We ran r2SCAN+rVV10 with HSE06 band edges on monolayer MoSe2 on PtTe (remark: this method failed a lab check: a barrier's change between two contacts, against spectra) and found that its Schottky barrier Φ<sub>n</sub> is 1.01 eV and its Schottky barrier Φ<sub>p</sub> is 0.791 eV.